crystal, case, theory, remark, result
Pbcn Hf0.5Zr0.5O2 (101) slab in vacuum (3 cation layers), "Miller indices referred to a 4.9 × 5.7 × 5.2 Å cell, alternating Hf and Zr planes, clean surface", r2SCAN+rVV10, "not checked against measurements; the film left that phase as it relaxed, and what it became depends on the search", "avg. O bond length (O CN = 2, higher-E_vac side) 2.08 Å; average Bader charge of O bonded to 2 cations at the surface with the higher vacuum level -1.33 e; avg. O bond length (O CN = 3, higher-E_vac side) 2.13 Å; average Bader charge of O bonded to 3 cations at the surface with the higher vacuum level -1.32 e"
vacuum-separated HfO2 (011) slab containing 3 cation planes and constructed from the antipolar orthorhombic structure (space group Pbca), "indices based on a 10.0 × 5.2 × 5.0 Å unit cell, bare surfaces", r2SCAN+rVV10, "not checked against measurements; the film left that phase as it relaxed, and what it became depends on the search", mean bond distance from surface O to its 2 nearest-neighbor cations 1.97 Å; mean Bader charge of 2-coordinate oxygen at the surface -1.24 e; mean bond distance from surface O to its 3 nearest-neighbor cations 2.13 Å; mean Bader charge of 3-coordinate oxygen at the surface -1.32 e
"t-ZrO2 (001) slab in vacuum (P42/nmc, 6 cation layers)", "indexing cell 3.6 Å × 3.6 Å × 5.2 Å, H2O uptake of 1 per 26 Å² per side", r2SCAN+rVV10, "not checked against measurements; the film left that phase as it relaxed, and what it became depends on the search", mean bond distance from surface O to its 2 nearest-neighbor cations 2.00 Å; mean Bader charge of 2-coordinate oxygen at the surface -1.24 e; mean bond distance from surface O to its 3 nearest-neighbor cations 2.15 Å; mean Bader charge of 3-coordinate oxygen at the surface -1.36 e; mean cation–OH bond distance for 2-fold coordinated OH at the surface 2.17 Å; average Bader charge on surface OH groups coordinated to 2 metal atoms -0.68 e